Computed values

When gaseous YCp3 (name: tris(cyclopentadienyl)yttrium) is calculated with ωB97M-V//ωB97X-D3(BJ) (remark: more diffuse functions might bind the anion more), the Y 4d weight in the excess-electron MO of the relaxed anion is 56 %, the C 2p weight in the excess-electron MO of the relaxed anion is 17 %, the Y 5s weight in the excess-electron MO of the relaxed anion is 16 %, the proportion of the added electron's orbital lying outside the occupied shells of the free atoms at the optimized anion geometry is 11 % and the excess-electron orbital RMS radius (optimised anion) is 2.4 Å.